formula & system & functional & remark & TS energy relative to separated reactants [eV] & ΔE‡ (from the adsorbed state) [eV] \\
\hline
amorphous SiO$_2$ with 4.1 OH/nm² & reaction O-H* + AlMe2(OiPr) → O-AlMe2* + iPrOH (AlMe2(OiPr) = isopropoxodimethylaluminium) at a full inhibitor layer of (dimethylamino)trimethylsilane (bound by SiMe3(NMe2) + H* → SiC3H9* + C2H7N; 2.8 per nm²), less one molecule per cell,, supercell area of 1.45 nm² & ωB97M-V//r²SCAN+rVV10 & not checked against measurements; from a constrained structure, not a true saddle; one patch of a glass that a learned potential made; the slab has a lower form; the true top may be higher & -0.86 & 0.29 \\